Computed values

1. Pd5MgSi [P4/mmm]: r2SCAN average volume per atom 15.3 Å³/atom
2. MoMn2Pt9 [P4/mmm]: r2SCAN average volume per atom 15.1 Å³/atom
3. MoCo4Ni15 [P4/mmm]: r2SCAN average volume per atom 10.9 Å³/atom
4. CrSi2-type VGe2: r2SCAN average volume per atom 14.4 Å³/atom
5. In6ZnAu10 [C2/m]: r2SCAN average volume per atom 20.3 Å³/atom
6. Ag2TlKCl6 [R3]: r2SCAN+rVV10 average volume per atom 26.1 Å³/atom
7. RuNiHf2 [P4/mmm]: r2SCAN average volume per atom 16.4 Å³/atom
8. La5YSn3 [P63/mcm]: r2SCAN average volume per atom 31.9 Å³/atom
9. Ir2MgK3O9 [P63/mmc]: r2SCAN average volume per atom 13.3 Å³/atom
10. PdMg11Ba [C2/m]: r2SCAN average volume per atom 24.0 Å³/atom
11. Cu6Pt12Ni [R-3]: r2SCAN average volume per atom 14.0 Å³/atom
12. AgLaBaTe2Se [Cmcm]: r2SCAN+rVV10 average volume per atom 31.9 Å³/atom
13. Cu2KCs2F7 [I4/mmm]: r2SCAN average volume per atom 16.3 Å³/atom
14. Al13Au9Ca4 [P-6m2]: r2SCAN average volume per atom 19.1 Å³/atom
15. YZnInS3 [Cmcm]: r2SCAN average volume per atom 24.5 Å³/atom
16. PuY2Na3Se6 [C2/m]: r2SCAN+rVV10 average volume per atom 25.6 Å³/atom